We ran optB88-vdW on orthorhombic Al4CuNiCo2 (space group Pmm2) (remark: doubtful: it includes the strain energy of another functional's geometry) and found that its ΔH_f is -0.53 eV per atom. When monoclinic ordered Cd0.8Hg0.2O (space group C2/m) is calculated with OFR2 (remark: doubtful: it includes the strain energy of another functional's geometry), the ΔH_f is -0.97 eV per atom. When Nb5Mo4Fe (space group P4/mmm) is calculated with SevenNet-l3i5 (machine-learned potential), the ΔH_f is -0.12 eV per atom. When orthorhombic tantalum(IV) sulfide (TaS2) (space group Fmm2) (started as Fmm2) is calculated with optB88-vdW, the ΔH_f is -1.33 eV per atom. In the lab, TaS2 (hexagonal) shows a formation enthalpy of -354 kJ/mol (298 K). When trigonal Zr3STe5 (space group P3m1) is calculated with rev-vdW-DF2, the ΔH_f is -1.02 eV per atom. We ran PBEsol on orthorhombic Ti3GeO (space group Cmcm) and found that its ΔH_f is -1.55 eV per atom. We ran PBEsol on cubic CuNb4Te8 (space group F-43m) and found that its ΔH_f is -0.37 eV per atom. We ran vdW-DF-cx on monoclinic CuAsSe4 (space group C2/m) and found that its ΔH_f is -0.01 eV per atom. When tetragonal AgBaSeF (space group P4/nmm) is calculated with r²SCAN, the ΔH_f is -2.29 eV per atom. When orthorhombic IrTaP (space group Pnma) is calculated with BLYP (remark: doubtful: it includes the strain energy of another functional's geometry), the ΔH_f is -0.45 eV per atom. We ran BEEF-vdW on rhombohedral Hf2Ti3Mo2N7 (space group R3m) (remark: doubtful: it includes the strain energy of another functional's geometry) and found that its ΔH_f is -1.19 eV per atom. We ran vdW-DF2 on trigonal Ru2PbBaO6 (space group P3m1) (remark: doubtful: it includes the strain energy of another functional's geometry) and found that its ΔH_f is -1.66 eV per atom. We ran r2SCAN+rVV10 on LaAg3Al2 (space group P6/mmm) (remark: doubtful: it includes the strain energy of another functional's geometry) and found that its ΔH_f is -0.28 eV per atom. When rhombohedral ZnCd2Mg2Se5 (space group R3m) is calculated with r²SCAN, the ΔH_f is -0.93 eV per atom. When trigonal Sn2WTaS8 (space group P3m1) is calculated with r2SCAN+D3(BJ), the ΔH_f is -0.63 eV per atom. We ran PBEsol+D3 on tetragonal ordered ZnSe0.2Te0.8 (space group I-4) and found that its ΔH_f is -0.27 eV per atom. When rhombohedral Fe2Sb3 (space group R-3c) is calculated with PBEsol, the ΔH_f is -0.06 eV per atom. We ran PBEsol on Cs2RbLaF6 (space group Fm-3m) and found that its ΔH_f is -3.25 eV per atom. We ran PBEsol on rhombohedral strontium hexafluorotitanate (SrTiF6) (space group R-3m) and found that its ΔH_f is -3.64 eV per atom. When monoclinic Ga4Pd2CaSrSi2 (space group C2) is calculated with PBEsol, the ΔH_f is -0.61 eV per atom. When TlPbCl3 (space group Pnma) is calculated with WC (remark: doubtful: it includes the strain energy of another functional's geometry), the ΔH_f is -1.19 eV per atom. When monoclinic AsAl3N3Sb (space group Cm) is calculated with MACE-MPA-0 (machine-learned potential), the ΔH_f is -0.67 eV per atom. When PbSnSe3 (space group Amm2) is calculated with r²SCAN (remark: doubtful: the cells may differ in a second way, such as a distortion that only some of them made, so their differences needn't come from the stated change), the ΔH_f is -0.30 eV per atom. When Sr2Ag2NiO2Se2 (space group I4/mmm) is calculated with r²SCAN, the ΔH_f is -1.49 eV per atom.